First-principles data

We ran DFT-r2SCAN on HgPt4La (F-43m) (face: (1 1 0)) and found that its (110) surface energy (lowest-energy termination) is 1.16 J m⁻².

We ran r²SCAN+rVV10 on Hg3Te2Cl2 (I213) (face: (1 1 0)) and found that its (110) surface energy (lowest-energy termination) is 0.34 J m⁻².

When AlGe7 (P-43m) (face: (1 1 0), element: Al) is calculated with DFT-r2SCAN, the (110) surface energy (lowest-energy termination) is 0.99 J m⁻².